Computed values

Formula  Space group  Functional  Energy difference ΔE with respect to the wurtzite phase [meV atom⁻¹]
CdS (cadmium(II) sulfide)  P63/mmc, No. 194  r2SCAN  132.0